Formula  Space group  Functional  Remark  Formation energy [eV/atom]  measured
USb2  Pnma  r²SCAN  -  -0.54  USb2 (P4/nmm): formation enthalpy = -41.5 kcal/mol (298.15 K)
Sn3Hf2S4Se6  P3m1  LDA  doubtful: it includes the strain energy of another functional's geometry  -0.87  -